First-principles data

- the aqueous reaction NH2OH + SiH(SiH3)2(OSiH3) → SiH(ONH2)(SiH3)(OSiH3) + SiH4, undissociated molecules at 1 mol/L in pure water, no explicit solvent: DLPNO-CCSD(T)/CBS//B3LYP-D4 plus ωB97M-V/SMD solvation (remark: checked against only a few measurements) reaction Gibbs energy Δ_rG at 25 °C -96.5 kJ mol⁻¹
- amorphous 1:3:6 indium-gallium-zinc oxide, O atom (bonded to 1 In, 1 Ga and 1 Zn; to 1 In, 1 Ga and 2 Zn without the defect; 1.75 Å from the defect) at interstitial H (charge -1; as a hydroxyl; nearest metals Zn at 2.6 Å, Zn at 2.6 Å, Zn at 2.6 Å, Ga at 2.6 Å and Zn at 2.8 Å): HSE06 on r2SCAN geometries (remark: such values missed their lab check; a learned potential made the glass; it may ionize in a larger cell; metals trap two of the electrons, and in HSE06 such forms are almost never as stable as charge +1; includes a lasting rearrangement of the glass; the sign means little, as η is near 1) ¹⁷O QCC (C_Q) -1.84 MHz
- alpha-quartz GeO₂ (P3₁21), Si_Ge–Si_Ge complex, charge 0, C1 symmetry, local vibrational mode: the 15th highest of 16, in a phonon gap: DFT-r2SCAN (remark: its lab check passed, but had no case like this) mode frequency (harmonic) 375 cm-1, harmonic vibrational frequency ω after ²⁸Si-to-³⁰Si isotopic substitution of the defect's two Si atoms 373 cm-1
- α-quartz SiO2(0001) with 9.7 geminal silanols per nm², band of the O-H stretch of weakly hydrogen-bonded OH bonded to Si (one mode per cell) at the reacting site after the step O-H* + HfCl4 → O-HfCl3* + HCl, 1.4 nm² cell: r2SCAN+rVV10 (remark: such values missed their lab check in r2SCAN+rVV10; the product may have lower forms; rough for a hydrogen-bonded group) band position with Morse anharmonic correction 3543 cm-1
- gas-phase ion-pair formation e⁻ + Ta(NMe2) → Ta⁻ + NMe2⁺ (rearranged) + e⁻: B2GP-PLYP-D3(BJ)//ωB97X-D3(BJ) (remark: not checked against measurements; spin-contaminated; an atom's spin-orbit lowering may be too small) thermochemical reaction threshold ΔE(0 K) 9.55 eV
- •N≡Ga3 dangling bond with an added H, near the interface of Si₃N₄ on GaN(1-100), distance from interface 1 into the GaN: 0.8 Å: DFT-HSE06 (remark: one site in one model; shallow levels aren't counted; a lower structure may be missing) stable charge state across the GaN band gap 0.00 e
- a single Sn adatom at a B step (with a triangular microfacet) of Ag(111): transition-state theory on r2SCAN+rVV10 (remark: this method missed its lab check on barriers; the adatom is metastable, as it's lower once it enters or rearranges the surface; the prefactor is assumed, and may be tenfold off; only a scale, as the barrier is under 3 kT) step-edge exchange rate per path for adatom descent at 25 °C 1.3e+12 s⁻¹, step-edge exchange rate per path for adatom descent at 100 °C 1.3e+12 s⁻¹, step-edge exchange rate per path for adatom descent at 250 °C 1.3e+12 s⁻¹, step-edge exchange rate per path for adatom descent at 400 °C 1.3e+12 s⁻¹
- wurtzite GaN with 12.5% Mg and 12.5% Sn on the cation sublattice, unstressed single-domain crystal, disorder represented by a single Ga₃₆Mg₆Sn₆N₄₈ quasirandom cell: r2SCAN+rVV10 clamped-ion piezoelectric stress constant e33 -0.73 C m⁻², e33, ionic part 1.78 C m⁻², clamped-ion elastic stiffness C33 418 GPa
- A-La₂O₃, Al_La–Oᵢ complex, charge +1, spin 1/2, about C1 symmetry, nucleus: La with 7 O at 2.34 to 2.72 Å, 4.79 Å from the atom with the most spin: r2SCAN on HSE06 geometries (remark: the isotropic part lacks core polarization) A_iso(¹³⁹La) 23.5 MHz, anisotropic HF constant b of ¹³⁹La (defined by A∥ = a + 2b) 5.07 MHz
- reaction TiBr4* → TiBr3* + Br* on Al-terminated γ-TiAl(110) precovered with 8.8 CH3 per nm², surface cell area 1.37 nm²: harmonic transition-state theory on optB88-vdW//rev-vdW-DF2 (remark: the same calculation in rev-vdW-DF2 missed its lab check on clean surfaces' barriers; the surface itself rearranges; the layer rearranges into a lower form than its reference; counts from the reactant's rearranged layer; the top may be too high, as its layer is in a higher form than the reactant's; the search may have missed a lower arrangement of the layer; may include a further rebuilding of the surface; the layer is metastable; only an estimate, as no saddle converged; may be too fast, as any rise to the separated fragments isn't counted) log10 k_fwd (s⁻¹) at 200 °C 1.3, log10 k_fwd (s⁻¹) at 300 °C 3.1, log10 k_fwd (s⁻¹) at 400 °C 4.4
- alpha-Al₂O₃, Li_Al, net magnetization 1 μB (q = -1), 0 μB (q = -2): DFT-HSE06 (remark: the carrier changes its orbital on the way; such barriers missed their lab check, and real ones can be far lower) nonradiative hole capture barrier in the Marcus approximation, charge state -2 before capture 0.01 eV
- gaseous InH2(OiPr), name: dihydrido(isopropoxo)indium: binary-encounter-Bethe (BEB) theory on G0W0 levels//ωB97X-D3(BJ) (remark: not checked against measurements) electron ionization (EI) cross-section peak energy 76 eV
- monoclinic ZrO₂ (P2₁/c), Ga_Zr–N_O complex, charge -1, spin 1/2, on the O site with 3 Zr at a mean 2.09 Å, about C1 symmetry, nucleus: O with 4 Zr at 2.13 to 2.30 Å, 3.06 Å from the atom with the most spin: DFT-HSE06 (remark: this charge is never the stable one) isotropic part of the ¹⁷O hyperfine tensor -4.37 MHz, anisotropic ¹⁷O hyperfine coupling constant b (A∥ = a + 2b) -1.98 MHz, ¹⁷O nuclear quadrupole coupling e²Qq/h -0.69 MHz, η 0.19, site spin magnetisation (Voronoi-cell integration) 0.012 electrons, spin-up minus spin-down s occupation in the atom's PAW sphere 0.001 electrons
- Ge dangling bond backed by two Si and one Ge near the interface of SiO₂ on relaxed Si₀.₅Ge₀.₅(001), 0.9 Å into the Si0.5Ge0.5 from interface 1, total charge 0, reaction: Ge-H + HF → Ge-F + H2: HISS + transition-state theory with a kT/h prefactor (remark: one path at one site in one model; not checked against measurements) lg(k_f/s⁻¹), ZPE-corrected, at 125 °C -11.4, lg(k_f/s⁻¹), ZPE-corrected, at 400 °C -1.3, log10(k_reverse [s⁻¹]) at 125 °C, incl. ZPE 0.1, log10(k_reverse [s⁻¹]) at 400 °C, incl. ZPE 5.6
- Si (Fd-3m), Rh_Si at a 60-degree perfect dislocation, Burgers vector 1/2⟨110⟩, line along ⟨110⟩, glide plane (111), core structure: glide set, with a 5/7 ring and its core atoms paired along the line, one defect per 15.4 Å of line: DFT-r2SCAN (remark: this method missed its lab check) defect–dislocation interaction energy at defect charge q = 0, with attraction counted as positive 1.11 eV, defect–dislocation interaction energy at defect charge q = -1, with attraction counted as positive 1.51 eV
- an S vacancy with added N near the interface of amorphous HfO2 on monolayer WS2, 1.5 Å into the monolayer WS2 from interface 1: HISS (remark: one site in one model; one charge is only metastable; the same calculation in HSE06 missed its lab check) (+1/0) charge transition level above the VBM of monolayer WS₂ -0.04 eV
- AlN, Zn_Al–Zr_Al complex, charge 0, atom: Zn with 4 N at 2.00 to 2.06 Å, part of the defect: r2SCAN ΔSCF (remark: such values missed their lab check, which had only other elements) Zn 2p XPS chemical shift vs. Zn on the Al site (q = -1) 0.63 eV, initial-state contribution to the Zn 2p core-level shift relative to substitutional Zn on the Al site in charge state -1 0.71 eV, final-state contribution to the Zn 2p core-level shift relative to Zn on the Al site in charge state -1 -0.08 eV
- cubic SrTiO₃ (Pm-3m) doped with Zr on 3.7% of the Ti sites (6.2×10²⁰ cm⁻³), neutral dopants arranged periodically, fixed undoped r2SCAN cell, without spin-orbit interaction: DFT-r2SCAN (remark: not checked against measurements; forms that distort the whole host were lower) doping-induced energy shift of the bottom level of the split CB edge manifold 0.019 eV, spectral weight of the lowest CBM-derived level 90 %, energy of the second-lowest split conduction-band-edge level in the doped crystal relative to the undoped edge 0.228 eV, unfolded spectral weight of the second-lowest component of the split conduction band minimum 9 %
- oxygen-vacancy–fluorine complex near the interface of o-Hf₀.₅Zr₀.₅O₂(100) grown on a-SiO₂, within orthorhombic-phase Hf₀.₅Zr₀.₅O₂ at a distance of 1.8 Å from interface 1: HISS (remark: one site in one model; the same calculation in HSE06 missed its lab check) E_t − E_V (+1/0, o-Hf₀.₅Zr₀.₅O₂) 5.68 eV
- Ta(110) (clean surface), surface Ta atom (bonded to 10 Ta, and to C and Ru of the adsorbate; level with the adsorbate-free surface's top heavy atom; one of 3 alike) beside the adsorbed product of the step Ru(dmbd)(CO)3 → Ru(dmbd)(CO)2* + CO* (dmbd = 2,3-dimethylbutadiene), adsorption density 0.81 nm⁻²: RPBE ΔSCF on r2SCAN+rVV10 geometries (remark: its lab check passed, but had no case like this; the product may have lower forms) Ta 4f7/2 core-level binding energy relative to E_F (calibrated against one experimental peak) 21.98 eV, XPS chemical shift of Ta 4f7/2 from the substrate component 0.42 eV
- InP (F-43m), Ga on In's site at the In core of the 30° Shockley partial, Burgers vector 1/6⟨112⟩, line along ⟨110⟩, glide plane (111), core structure: glide set, with its core atoms paired along the line, one defect per 16.7 Å of line: DFT-r2SCAN (remark: this method missed its lab check in Si) defect–dislocation interaction energy at defect charge q = 0, with attraction counted as positive 0.14 eV
- excess Mg atom in non-crystalline Ga₂O₃, E_F = (E_VBM + E_CBM)/2: DFT-r2SCAN (remark: not checked against measurements; a learned potential made the glass) stable charge state q 2 e
- the (001) surface of β (C2/m) Ga2O3, with water at a chemical potential of -1.5 eV from a free molecule's energy at 0 K, lowest termination found: r2SCAN+rVV10 (remark: not checked against measurements) water uptake per unit area 5.4 H2O per nm²
- surface reaction SiHCl₃(ads) → SiHCl₂(ads) + Cl(ads) on NiSi(111) (Ni/Si termination, Ni precoverage 7.8 nm⁻²), surface cell area 1.16 nm²: optB88-vdW//rev-vdW-DF2 (remark: the same calculation in rev-vdW-DF2 missed its lab check on clean surfaces' barriers; the clean surface was searched harder than the layer; only an estimate, as no saddle converged; it binds differently on the clean surface) transition-state energy relative to that on the clean surface, both referenced to the gas phase -1.64 eV
- bare Pt(111), Ga atom (in C2H5Ga; bonded to C, and to 3 Pt of the surface) of reacted GaEt3 (split into C2H5Ga (on Pt) and 2 × C2H5 (on Pt)), coverage 0.94 per nm²: RPBE ΔSCF on r2SCAN+rVV10 geometries (remark: its lab check passed, but had no case like this; its calibration, in a metal, may not carry over; other products may be lower) Ga 2p3/2 core-level binding energy relative to E_F (calibrated against one experimental peak) 1116.22 eV
- GaF₃ (01-12) with one GaF₃ unit added, reaction Ga(OCH3)* + F* + CH3OH(g) → Ga(OCH3)2* + HF(g) at the added Ga atom (originally bonded to 6 F), 2.01 nm² surface cell: RPBE//r2SCAN+rVV10 (remark: not checked against measurements; a state may be metastable) reaction energy for uptake of the ligand 0.10 eV
- gas-phase abstraction reaction of Ti(CH₃)Cl₃ with SiH₃ to give Ti(CH₃)Cl₂ and SiH₃Cl: r2SCAN-D4//ωB97X-D3(BJ) (remark: the same calculation in ωB97M-V missed its lab check on transition metals' reaction enthalpies) ΔH of reaction at 298 K -9.8 kJ mol⁻¹
- reaction Ta((CH3)3CN)(N(CH3)2)2(NH2)* → Ta((CH3)3CN)(HN(CH3)2)(N(CH3)2)(NH)* on N-terminated ε-TaN(10-11): harmonic transition-state theory on rev-vdW-DF2 (remark: this method missed its lab check on barriers; the barrier may be far too high, as the path may not begin at the reactant's lowest pose) log10 k_fwd (s⁻¹) at 200 °C 1.7, log10 k_fwd (s⁻¹) at 300 °C 3.7, log10 k_fwd (s⁻¹) at 400 °C 5.1
- clean TiO₂ anatase (101), ordered monolayer of the carboxylic acid C13H23F3O2 (R-COOH → RCOO* + H*, R = 12,12,12-trifluorododecyl, H* on a surface anion), 3.45 × 10¹⁴ molecules/cm², 2 per cell: BEEF-vdW on rev-vdW-DF2 geometries (remark: not checked against measurements) ΔE_rxn per molecule (vs uncoated surface + gas, negative if favourable) -1.88 eV
- ordered Ga₀.₂₅Al₀.₇₅P (P-43m), Ba_Ga, alloy with an ordered atomic arrangement: r2SCAN with HSE06 band edges (remark: such peaks were too low in GaN; this method missed its lab check on levels) emission peak energy for radiative electron capture in charge state 0 0.93 eV
- gas-phase ligand-exchange reaction GeH(CH₂CH₃)₃ + Zn(C₂H₅)₂ → Ge(CH₂CH₃)₄ + ZnH(C₂H₅): ωB97M-V//ωB97X-D3(BJ) (remark: not checked against measurements) ΔH‡ (298 K, singlet path, vs. separated reactants) 135.1 kJ mol⁻¹
- uncovered Co(0001) surface, reaction F* + SiMe3* → SiMe3F (ligand's removal by a reducing agent's fragment; following SiMe3F → SiMe3* + F*; the grafted Si is bonded to three Co of the surface), 0.84 nm² surface cell: transition-state theory on r2SCAN+rVV10 (remark: not checked against measurements; a lower path may exist) log k (base 10, s⁻¹), 100 °C -0.2, log k (base 10, s⁻¹), 200 °C 2.6, log k (base 10, s⁻¹), 300 °C 4.4, log k (base 10, s⁻¹), 400 °C 5.6